Calculated properties

| Compound | Symmetry | System | Functional | Magnetic moment per atom [Bohr magnetons per atom] | experiment |
|---|---|---|---|---|---|
| Fe5Ni6Si | C2/m | - | HSE12s | 1.7 | - |
| Ni3Au | #194 | constrained to the Ni3In lattice | r2SCAN+rVV10 | 0.5 | unstrained Ni0.75Au0.25 (alloy, Fm-3m): saturation moment per atom 0.32 μB (quenched solid solution, from saturation magnetisation extrapolated to 0 K) |
| TiMnTe8 | #89 | - | DFT (PBEsol) | 0.2 | - |
| FeBi2 | #140 | up-up-down-down antiferromagnetic order | r2SCAN meta-GGA | 0.0 | - |